Calculated properties

TmSc2In3Se6 [C2/m, no. 12] by HSE06 (remark: 4f levels left out) -> calculated minimum direct band gap 1.21 eV
La2ScZn3Ga4 [P-4m2, no. 115] by r2SCAN -> ρλ figure of merit along the worst transport axis 126 ×10⁻¹⁶ Ω m²
RhPdSn6 [C2/m, no. 12] by r2SCAN -> ρλ figure of merit along the worst transport axis 23.8 ×10⁻¹⁶ Ω m²
Sc5Ir4Ag [P4/mmm] by r2SCAN -> mean atoms-in-molecules (AIM) basin volume for Sc 10.0 Å3, mean atoms-in-molecules (AIM) basin volume for Ir 24.4 Å3, mean atoms-in-molecules (AIM) basin volume for Ag 25.1 Å3
Cu3In2(PO4)4 [P21/c] by HSE06 -> calculated minimum direct band gap 3.76 eV
NaInSn2Br8 [P2/m, no. 10] by HSE06 -> calculated minimum direct band gap 2.28 eV, calculated band gap with SOC 2.13 eV, calculated direct band gap with SOC 2.26 eV
Zr4NiC3 [P63/mmc] by r2SCAN -> density of electronic states at ε_F 0.22 per eV per atom
V2Co3Pt3 [Pmmm] by r2SCAN -> bulk modulus B_0 201 GPa
Li5AgS3 [C2/c, no. 15] by HSE06 -> calculated band gap 3.38 eV
Na2Co(PO4)F [Pbcn, no. 60] by r²SCAN+U shifted to the HSE06 gap -> refractive index in the long-wavelength limit 1.58, optical dielectric constant 2.50, real part of the complex refractive index at 589 nm 1.59, Δn (long-wavelength limit) 0.005, double refraction for 589 nm light 0.005, reciprocal dispersive power 63
Er(NO3)3 [P2_1/c, no. 14] by r²SCAN+rVV10 -> elastic stiffness constant C11 53.0 GPa, elastic stiffness constant C12 20.5 GPa, elastic stiffness constant C13 14.3 GPa, elastic stiffness constant C22 103 GPa, elastic stiffness constant C23 6.4 GPa, elastic stiffness constant C33 48.6 GPa
Sr3ZrV2O9 [C2, no. 5] by HSE06 -> calculated band gap 2.19 eV